Calculated properties

Within SG4, Ti6CuTe2 in P-62m is found to have a near-Fermi-level density of states (DOS, window half-width ≈ 0.2 eV) of 0.699 states/eV per atom.

Within WC, tetragonal Ti2PtNiCu2Al2 in #115 is found to have a near-Fermi-level density of states (DOS, window half-width ≈ 0.2 eV) of 0.475 states/eV per atom.

MnPt3 in P63/mmc (on the lattice of MnFe3) was studied in AM05, where its near-Fermi-level density of states (DOS, window half-width ≈ 0.2 eV) equals 1.145 states/eV per atom.

sudovikovite (platinum(IV) selenide) (shear strain of +2.25% between the [1-100] and [11-20] directions) was studied in LAK, where its near-Fermi-level density of states (DOS, window half-width ≈ 0.2 eV) equals 0.099 states/eV per atom.

Ta3Ti2W3 in Immm (+0.8% uniaxial strain along [001]) was studied in OFR2, where its near-Fermi-level density of states (DOS, window half-width ≈ 0.2 eV) equals 1.043 states/eV per atom.

V5Al2C3 in R-3m was studied in HSE06, where its near-Fermi-level density of states (DOS, window half-width ≈ 0.2 eV) equals 0.371 states/eV per atom.

Within PBEsol, orthorhombic Cr2NiB2 in #71 is found to have a near-Fermi-level density of states (DOS, window half-width ≈ 0.2 eV) of 0.568 states/eV per atom, a G_VRH of 187.6 GPa, a polycrystalline Young's modulus (Hill) of 467.2 GPa, a νH of 0.245, a longitudinal wave velocity of the polycrystalline aggregate of 8.836 km/s and a speed of sound (shear waves, polycrystal) of 5.135 km/s.

Within SG4, tetragonal Ti2Mo2AgCu3 in #99 is found to have a near-Fermi-level density of states (DOS, window half-width ≈ 0.2 eV) of 1.019 states/eV per atom.

NiAs-type AlAs in P63/mmc was studied in r2SCAN-L, where its near-Fermi-level density of states (DOS, window half-width ≈ 0.2 eV) equals 0.190 states/eV per atom and its Fermi-surface average of vF equals 6.511 10⁵ m/s.

Within r2SCAN+SOC, trigonal HfZr3Sb2P2 in #156 (ε_biax = -1.5% in the (10-10) plane, all other strains zero) is found to have a near-Fermi-level density of states (DOS, window half-width ≈ 0.2 eV) of 0.225 states/eV per atom.

hexagonal V2GaSi in #194 was studied in PBEsol, where its near-Fermi-level density of states (DOS, window half-width ≈ 0.2 eV) equals 0.861 states/eV per atom.

Within r2SCAN, hexagonal CrAl2 in #191 is found to have a near-Fermi-level density of states (DOS, window half-width ≈ 0.2 eV) of 0.605 states/eV per atom.

tetragonal Mo3GeSi5 in #107 ((110)-plane biaxial strain: +2%) was studied in HSE06, where its near-Fermi-level density of states (DOS, window half-width ≈ 0.2 eV) equals 0.048 states/eV per atom.

trigonal Ru2IrO6 in #164 ((0001)-plane biaxial strain: -0.8%) was studied in HSEsol+SOC, where its near-Fermi-level density of states (DOS, window half-width ≈ 0.2 eV) equals 0.268 states/eV per atom.

monoclinic AuSi4P2 in #12 was studied in HSE03+SOC, where its near-Fermi-level density of states (DOS, window half-width ≈ 0.2 eV) equals 0.248 states/eV per atom.

trigonal Mg2Cu in #164 was studied in r2SCAN+D3(BJ), where its near-Fermi-level density of states (DOS, window half-width ≈ 0.2 eV) equals 0.336 states/eV per atom.

Within HSEsol, tetragonal Ti2Ni4AlGa in #123 (remark: doubtful: it relaxed to a cell whose proportions differ from the given one's by over 8%) is found to have a near-Fermi-level density of states (DOS, window half-width ≈ 0.2 eV) of 0.561 states/eV per atom.

Within PBEsol, tetragonal AgCo2SbTe4 in #121 is found to have a near-Fermi-level density of states (DOS, window half-width ≈ 0.2 eV) of 0.792 states/eV per atom, a G_VRH of 5.19 GPa, a polycrystalline Young's modulus (Hill) of 15.15 GPa, a C11 of 72.25 GPa, a C12 of 53.97 GPa and a C13 of 57.21 GPa.

Within vdW-DF3-opt2, Ta2W2Ru in I4/mmm is found to have a near-Fermi-level density of states (DOS, window half-width ≈ 0.2 eV) of 0.770 states/eV per atom.

Within r2SCAN, RhCo5Ni4 in P3m1 (-1.5% biaxial strain in the (0001) plane) is found to have a near-Fermi-level density of states (DOS, window half-width ≈ 0.2 eV) of 0.786 states/eV per atom, a spin polarization near EF of -63.18 % and a largest atomic spin magnetic moment of 1.959 μ_B.

Within rev-vdW-DF2, Pd5SnTe2 in I4/mmm (+1% biaxial strain in the (001) plane) is found to have a near-Fermi-level density of states (DOS, window half-width ≈ 0.2 eV) of 0.414 states/eV per atom, an E_strain of 1.557 meV/atom and a mean in-plane normal stress in the tension-positive convention of 1.140 GPa.

Within BEEF-vdW, orthorhombic WNb2Pt in #38 (lattice fixed to that of WMo2Pt) (remark: doubtful: a control may not isolate what it is meant to, or may not be quite as described) is found to have a near-Fermi-level density of states (DOS, window half-width ≈ 0.2 eV) of 0.917 states/eV per atom.

Within r2SCAN+rVV10, HfTiVS6 in P312 is found to have a near-Fermi-level density of states (DOS, window half-width ≈ 0.2 eV) of 0.350 states/eV per atom, a spin polarization near EF of 92.12 % and a largest atomic spin magnetic moment of 1.189 μ_B.

hexagonal tantalum diboride (-1% uniaxial deformation along [0001]) was studied in HSE06, where its near-Fermi-level density of states (DOS, window half-width ≈ 0.2 eV) equals 0.274 states/eV per atom and its Fermi-surface average of vF equals 10.59 10⁵ m/s.

hexagonal Hf3Zr3Ge2Si in #189 was studied in PBEsol, where its near-Fermi-level density of states (DOS, window half-width ≈ 0.2 eV) equals 0.581 states/eV per atom.

Within rSCAN, trigonal Mg2TaO3 in #164 is found to have a near-Fermi-level density of states (DOS, window half-width ≈ 0.2 eV) of 0.140 states/eV per atom.

Within r2SCAN, rhombohedral AgCO3 in #167 (ε_biax = +3% in the (0001) plane, all other strains zero) is found to have a near-Fermi-level density of states (DOS, window half-width ≈ 0.2 eV) of 0.496 states/eV per atom, an E_strain of 11.98 meV/atom and a mean in-plane normal stress in the tension-positive convention of 5.669 GPa.

orthorhombic InB3N3P in #38 was studied in HSEsol, where its near-Fermi-level density of states (DOS, window half-width ≈ 0.2 eV) equals 0.214 states/eV per atom.

tetragonal ZnY2Pd3 in #123 ((001)-plane biaxial strain: -2%) was studied in WC (remark: doubtful: the k-mesh, or the interpolation on it, may be too coarse), where its near-Fermi-level density of states (DOS, window half-width ≈ 0.2 eV) equals 0.535 states/eV per atom.

Within AM05, tetragonal YCr2Si2 in #139 is found to have a near-Fermi-level density of states (DOS, window half-width ≈ 0.2 eV) of 0.510 states/eV per atom and a largest atomic spin magnetic moment of 2.147 μ_B.

Within v2-sregTM, tetragonal Ni5Co2Sn in #139 is found to have a near-Fermi-level density of states (DOS, window half-width ≈ 0.2 eV) of 0.863 states/eV per atom, a spin polarization near EF of -48.59 % and a largest atomic spin magnetic moment of 1.783 μ_B.

NiAs-type niobium(II) sulfide in #194 was studied in optB88-vdW, where its near-Fermi-level density of states (DOS, window half-width ≈ 0.2 eV) equals 0.707 states/eV per atom and its Fermi-surface average of vF equals 4.981 10⁵ m/s.